DFT results

Crystal, Space group, System, Functional, Remark, Result
wurtzite GaN, -, "substitutional Mn impurity at the Ga site next to a substitutional O impurity at the N site, charge +1, spin 2, about Cs symmetry, nucleus: Ga with 4 N at 1.93 to 1.95 Å, 3.23 Å from the atom with the most spin, mean of 2 alike", DFT-HSE06, -, nuclear quadrupole coupling constant (NQCC) of gallium-69 -3.79 MHz; electric field gradient asymmetry parameter 0.36; net spin within the atom's Voronoi cell 0.012 electrons; integrated s spin density inside the atomic PAW sphere 0.003 electrons; local p-channel spin population (PAW-sphere projection) 0.006 electrons; N_d↑ − N_d↓ in the atom's PAW sphere 0.003 electrons
monoclinic Ga2O3, -, "substitutional W impurity at the Ga site, charge +1, spin 1, on the Ga site with 6 O at a mean 2.00 Å, about C1 symmetry, nucleus: Ga with 4 O at 1.83 to 1.85 Å, 3.38 Å from the atom with the most spin", DD-PBE0 on HSE06 geometries, -, nuclear quadrupole coupling constant (NQCC) of gallium-69 15.4 MHz; net spin within the atom's Voronoi cell 0.006 electrons
wurtzite AlN, -, "substitutional Ga impurity at the Al site next to a substitutional Li impurity at the Al site, charge -1, spin 1/2, about Cs symmetry, nucleus: Ga with 4 N at 1.92 to 1.97 Å, part of the defect, 1.93 Å from the atom with the most spin", r2SCAN on HSE06 geometries, -, nuclear quadrupole coupling constant (NQCC) of gallium-69 17.4 MHz; net spin within the atom's Voronoi cell -0.007 electrons
rock salt MgO, -, "substitutional Ga impurity at the Mg site next to an O vacancy defect, charge 0, spin 1/2, about C4v symmetry, nucleus: Ga with 5 O at 2.23 to 2.34 Å, part of the defect and with the most spin", DD-PBE0 on HSE06 geometries, -, nuclear quadrupole coupling constant (NQCC) of gallium-69 -18.5 MHz; net spin within the atom's Voronoi cell 0.237 electrons
monoclinic ZrO2, P21/c, "Ga on Zr's site next to N on O's site, charge +3, spin 1/2, on the O site with 3 Zr at a mean 2.09 Å, about C1 symmetry, nucleus: Ga with 4 O at 1.86 to 1.97 Å and 1 N at 1.94 Å, part of the defect, 1.94 Å from the atom with the most spin", DFT-HSE06, -, nuclear quadrupole coupling constant (NQCC) of gallium-69 30.5 MHz; electric field gradient asymmetry parameter 0.86; net spin within the atom's Voronoi cell 0.016 electrons; integrated s spin density inside the atomic PAW sphere 0.005 electrons; local p-channel spin population (PAW-sphere projection) 0.012 electrons; N_d↑ − N_d↓ in the atom's PAW sphere 0.007 electrons
InGaZnO4, "P2/m, monoclinic", "substitutional Mg impurity at the Zn site next to a substitutional W impurity at the In site, Ga and Zn ordered in rows, charge +2, spin 1/2, on the In site with 6 O at a mean 2.19 Å, about C1 symmetry, nucleus: Ga with 5 O at 1.85 to 2.11 Å, 3.63 Å from the atom with the most spin", DFT-HSE06, sensitive to the k-mesh, nuclear quadrupole coupling constant (NQCC) of gallium-69 22.1 MHz; electric field gradient asymmetry parameter 0.08; net spin within the atom's Voronoi cell 0.003 electrons; integrated s spin density inside the atomic PAW sphere 0.001 electrons; local p-channel spin population (PAW-sphere projection) 0.002 electrons
alpha-Al2O3, "R-3c, rhombohedral", "substitutional Ga impurity at the Al site next to a substitutional Zn impurity at the Al site, charge 0, spin 1/2, about C1 symmetry, nucleus: Ga with 6 O at 1.89 to 2.09 Å, part of the defect, 4.26 Å from the atom with the most spin", DFT-HSE06, "HSE06, which gave the structure, may spread the hole too far", nuclear quadrupole coupling constant (NQCC) of gallium-69 9.25 MHz; electric field gradient asymmetry parameter 0.18; net spin within the atom's Voronoi cell -0.001 electrons; integrated s spin density inside the atomic PAW sphere -0.001 electrons
rutile GeO2, -, "substitutional Ga impurity at the Ge site, charge 0, spin 1/2, about Cs symmetry, nucleus: Ga with 6 O at 1.88 to 2.06 Å, part of the defect, 2.06 Å from the atom with the most spin", r2SCAN on HSE06 geometries, -, nuclear quadrupole coupling constant (NQCC) of gallium-69 -12.1 MHz; net spin within the atom's Voronoi cell -0.005 electrons